Computed values

Calculations on the reaction IrO(cod)* → IrO* + cod* on Ir(211) (cod: 1,5-cyclooctadiene) with optB88-vdW//rev-vdW-DF2 (remark: the same calculation in rev-vdW-DF2 missed its lab check) yield an intrinsic activation energy of the surface step, from the adsorbed reactant of 0.81 eV.

With r²SCAN+rVV10, we obtain for a gain peak (mostly the bend of CH bonded to two C) in the infrared difference spectrum (after less before, reacting groups only, field normal to the surface, 20 cm-1 line width) of the step O-H* + SiPh(OMe)3 → O-SiPh(OMe)2* + MeOH on α-cristobalite SiO2(101) with 4.9 single silanols per nm² (1.6 nm² cell) (remark: not checked against measurements; the product may have lower forms) an IR intensity increase ΔI per cell, as one line of the same peak height of 7.3 km/mol.

With HSE06 on r²SCAN geometries, we obtain for an O atom (bonded to 2 In, 1 Ga and 1 Zn; 3.92 Å from the defect) at interstitial H (charge +1; as a hydroxyl; nearest metals In at 2.4 Å, Zn at 2.5 Å, Zn at 2.6 Å, In at 2.6 Å and Ga at 2.7 Å) in amorphous InGaZnO4 (remark: such values missed their lab check; a learned potential made the glass) an electric quadrupole coupling constant C_Q of the O-17 nucleus of -2.75 MHz.

With HSE06//r²SCAN+rVV10, we obtain for the reaction HCl(g) → HCl(surface, split or whole) on AlN(10-10), with one NH2 on each top Al and one H on each top N, after adsorbing 8.6 HCl per nm² (0.93 nm² cell) (remark: not checked against measurements) an integral reaction energy at this coverage, averaged from zero coverage of -1.28 eV and a coverage-averaged reaction energy, 6.5 nm⁻² → this coverage of -1.40 eV.